First-principles data

[PET-OMat-S+D3(BJ) (machine-learned potential)] half-Heusler HfPtGe: cell volume per atom = 19 A^3/atom
[DFT (PBEsol)] CdHgSeTe (P3m1): cell volume per atom = 32 A^3/atom
[r2SCAN+D3(BJ)] C3 Pb1 Si2 (P3m1): cell volume per atom = 13 A^3/atom
[DFT (PBE)] Co4 Fe7 Mn3 (P4/mmm): cell volume per atom = 11 A^3/atom
[PET-OMat-S (machine-learned potential)] Al1 Ga1 In2 N4 (I-4): ΔEf = -0.4 eV/atom
[HSE06@PBE] C2 Ge1 Si1 (P-6m2), +1% strain along [0001], no Poisson relaxation: calculated lowest direct band-gap energy E_dir = 2.339 eV
[DFT (PBE)] Mn9 Nd3 Sb3 Si2 (P-62m): cell volume per atom = 18 A^3/atom
[PET-OMAD-S+D3(BJ) (machine-learned potential)] S5 Se1 Sn3 (P3m1): shear modulus (VRH average) = 25.18 GPa, Young's modulus (Voigt–Reuss–Hill average) = 63.47 GPa, second-order elastic constant C11 = 126.2 GPa, second-order elastic constant C12 = 39.72 GPa, second-order elastic constant C13 = 24.06 GPa, second-order elastic constant C33 = 39.50 GPa